Simulation summary

| formula | symmetry | system | method | distance between the Hf-O neighbours that the load stretches most (at 3% mean linear strain) [Å] |
|---|---|---|---|---|
| hafnium oxide | P2$_{1}$/c | baddeleyite-type, a < b < c setting, β = 100°, hydrostatic tensile loading | r²SCAN | 2.485 |